Simulation summary

We ran r2SCAN+rVV10 on BiThTe in P4/nmm and found that its interband contribution to ε2 at 3 eV is 16 and its interband contribution to ε2 at 5 eV is 11.
When NaAgPbF6 in P42nm is calculated with r2SCAN meta-GGA, the electron DOS mass mde is 0.72 m_e, the Nc at 300 K is 1.5e+19 per cm³, the energy of the next conduction band above the lowest one is 0.65 eV, the valence-band hole effective mass is 3.7 m_e, the effective hole mass for density of states calculations is 19 m_e and the effective density of states in the valence band at 300 K is 2.1e+21 per cm³.
When CoFeRhSe4 in P4_122 is calculated with HSE06 hybrid DFT, the computed Eg (direct) is 1.30 eV.
When TaSb3S8 in R-3m is calculated with r2SCAN+rVV10, the mean Bader effective charge QB of Ta is 2.11 e, the mean Bader effective charge QB of Sb is 1.45 e and the mean Bader effective charge QB of S is -0.81 e.